Computed values

At the PET-MAD-S 1.6 (machine-learned potential) level, Ba2AsCl in P4/mmm shows a ΔE_f of -1.98 eV atom⁻¹.
According to r2SCAN meta-GGA, lithium chromium oxide in Cmcm has a ΔE_f of -2.38 eV atom⁻¹.
At the r2SCAN-L level, Mg2ZnSi in Amm2 shows a ΔE_f of -0.05 eV atom⁻¹.
At the r2SCAN meta-GGA level, PdGeF6 in R-3m (remark: doubtful: it relaxed to a cell whose proportions differ from the given one's by over 8%) shows a ΔE_f of -1.54 eV atom⁻¹.
According to MACE-MPA-0 (machine-learned potential), Ti2AlCu in P4/mmm has a ΔE_f of -0.23 eV atom⁻¹.
According to PET-OMAD-S (machine-learned potential), KIBr in C2/m has a ΔE_f of -1.23 eV atom⁻¹.
According to r2SCAN meta-GGA, Ta2MoO8 in Cmm2 has a ΔE_f of -2.69 eV atom⁻¹.
At the HSE06 hybrid DFT level, Li2MoOF5 in Cm shows a ΔE_f of -2.77 eV atom⁻¹.